Computed values

Within HSE06 hybrid DFT, tetragonal C2H12N6O8S2Zn (#122) is found to have a computed least direct gap of 6.54 eV and a computed band gap with spin-orbit coupling of 6.54 eV.